We ran HSE06 on a Cl_{C}-N_{C} pair in 4H-SiC (4H polytype, charge -1, spin 1/2, on the hexagonal site of C and the hexagonal site of C, about C1 symmetry, nucleus: Si with 4 C at 1.88 to 1.90 Å, 2.68 Å from the atom with the most spin) (remark: the isotropic part lacks core polarization) and found that its A_iso(²⁹Si) is -18.3 MHz and its axial component b of the ²⁹Si hyperfine tensor (A∥ = a + 2b) is -1.53 MHz.